According to r2SCAN+rVV10, the reaction O(g) → O(surface) on clean Al(100) surface after uptake of 0.8 O atoms/nm² (in-plane supercell area: 1.27 nm2) (remark: this method missed its lab check; a rebuilt layer, which a real surface needn't reach) has a mean energy change of the reaction on going from zero to this coverage of -6.91 eV. At the r2SCAN level, As on Si's site next to interstitial H in α-quartz SiO2 (P3221) (net spin 0 μB at charge 0 and 1 μB at charge -1) (remark: it has rearranged away from the named sites; one charge is never the lowest (negative U); from an extrapolated curve; such values missed their lab check) shows a structural relaxation energy of the q = -1 state from the atomic positions of the q = 0 state of 3.29 eV. At the RPBE//rev-vdW-DF2 level, MoO2Cl2 on Mo(321) (remark: the same calculation in rev-vdW-DF2 missed its lab check on binding energies; some starts fell apart, so it may be short-lived) shows a Gibbs adsorption energy within the harmonic approximation at 200 °C and 10 Pa of -2.72 eV, a Gibbs adsorption energy within the harmonic approximation at 300 °C and 10 Pa of -2.43 eV and a Gibbs adsorption energy within the harmonic approximation at 400 °C and 10 Pa of -2.14 eV. At the r2SCAN+rVV10 level, a coherent epitaxial Al film on Ir(110) shows an in-plane biaxial strain relative to the film's own bulk fcc (110) (positive = tensile) of -3.9 %. According to r2SCAN, wurtzite Al0.75Sc0.25N with Ga on 16.7% of the cation sites ((0001) film at 0% biaxial strain, one quasi-random Al28Sc12Ga8N48 cell, uniform polarization reversal through the layered hexagonal structure) (remark: the same calculation in r2SCAN+rVV10 missed its lab check; real films switch at far lower fields) has an intrinsic coercive field from the maximum slope of the switching path, forward of 28.7 MV/cm and a backward intrinsic coercive field (maximum-slope estimate from the switching path) of 28.5 MV/cm. At the r2SCAN ΔSCF level, a Ga_{Al} center in sapphire (aluminum oxide) (charge 0, atom: O with 3 Al at 1.85 to 1.97 Å and 1 Ga at 1.90 Å, 1.9 Å from the defect) (remark: such values missed their lab check) shows an O 1s core-level shift relative to the perfect crystal of 0.05 eV, an initial-state component of the oxygen 1s XPS chemical shift, referenced to the defect-free host of 0.24 eV and a final-state contribution to the O 1s core-level shift relative to the perfect crystal of -0.19 eV. According to HSE06-D3(BJ)//r2SCAN+rVV10 with a CCSD(T) cluster correction, the etch step (*Si)(*SiH)2SiH + HF(g) + NH3(g) → (*Si)(*SiH)2SiF + H2(g) + NH3(g) (HF replacing H, with NH3 as the proton's relay) on hydrogen-terminated silicon (110) with one Si-H bond per top-layer atom (lateral cell size: 1.25 nm²) (remark: r2SCAN+rVV10 missed its lab check on barriers) has an activation barrier relative to the adsorbed reactants of 1.14 eV, an energy of the transition state with respect to the infinitely separated reactants of 0.40 eV and an E(TS) − E(adsorbed products) of 1.52 eV. At the RPBE//r2SCAN+rVV10 level, the reaction Ga* + F* + Hacac(g) → Ga(acac)* + HF(g) at the added Ga atom (originally bonded to 6 F) on GaF3(01-12) slab with one more GaF3 unit (in-plane supercell area: 2.01 nm2) (remark: not checked against measurements) shows a reaction energy of the ligand uptake step of 0.47 eV.